Computed values

Within r2SCAN+D3(BJ)-ATM, MgZn3S3Se (space group #160) is found to have an average high-frequency dielectric constant of 5.180, an isotropically averaged refractive index n(λ → ∞) of 2.276 and a birefringence (ne − no) of -0.030. Within DFT (PBEsol), SrAl2Te4 (space group P4/nbm) is found to have an average high-frequency dielectric constant of 7.899 and an isotropically averaged refractive index n(λ → ∞) of 2.811. KAlSe2 (space group #5) was studied in r2SCAN meta-GGA, where its average high-frequency dielectric constant equals 3.295 and its isotropically averaged refractive index n(λ → ∞) equals 1.815. Within DFT (PBEsol), Li2MgGeS4 (space group #82) is found to have an average high-frequency dielectric constant of 4.552, an isotropically averaged refractive index n(λ → ∞) of 2.134 and a birefringence (ne − no) of 0.058. Within r2SCAN meta-GGA, AgLiTe (space group #62) (remark: doubtful) is found to have an average high-frequency dielectric constant of 7.875 and an isotropically averaged refractive index n(λ → ∞) of 2.806. Mg2Zn2SSe3 (space group #25) was studied in r2SCAN meta-GGA, where its average high-frequency dielectric constant equals 5.057 and its isotropically averaged refractive index n(λ → ∞) equals 2.249. Zr2Pt2GaSb (space group #122) (uniaxial strain ∥ [110]: +2.4%, transverse dimensions constant) was studied in r2SCAN meta-GGA (remark: doubtful), where its average high-frequency dielectric constant equals 16.48 and its isotropically averaged refractive index n(λ → ∞) equals 4.059. Within r2SCAN+D3(BJ)-ATM, Rb3Sc2AlSb3H3 (space group R3) is found to have an average high-frequency dielectric constant of 5.838 and an isotropically averaged refractive index n(λ → ∞) of 2.416. Ba2PtH4 (space group I4/mmm) was studied in r2SCAN meta-GGA (remark: doubtful: two programs disagree under PBEsol), where its average high-frequency dielectric constant equals 6.097, its isotropically averaged refractive index n(λ → ∞) equals 2.469 and its birefringence (ne − no) equals -0.241. Within DFT (PBEsol), Mg4TaNbN6 (space group #5) is found to have an average high-frequency dielectric constant of 6.487 and an isotropically averaged refractive index n(λ → ∞) of 2.547. Within r2SCAN+D3(BJ)-ATM, ZnInAlS4 (space group I-4) is found to have an average high-frequency dielectric constant of 5.101, an isotropically averaged refractive index n(λ → ∞) of 2.259 and a birefringence (ne − no) of -0.013. Rb2ZrCl2Br4 (space group C2/m) was studied in DFT (PBEsol), where its average high-frequency dielectric constant equals 3.497 and its isotropically averaged refractive index n(λ → ∞) equals 1.870.